Calculated properties

an extra O atom in amorphous Ru46W28N26, mean over cells, without zero-point energy
functional: r2SCAN meta-GGA
remark: not checked against measurements; a site's energy may be too low, if the glass itself settled; a most stable site has a host atom moved to another place, and a lower one may have been missed; the glass itself settled at a site, which makes this unsure; a learned potential made the glass
solution energy E$_{sol}$ at the lowest-energy site (per atom, referenced to triplet O$_{2}$ gas): -2.34 eV